Simulation summary

B2SbAs [P-4m2] was studied in PET-MAD-S 1.6 (machine-learned potential), where its energy of mixing from BAs and BSb in the F-43m structure equals 54.81 meV/atom.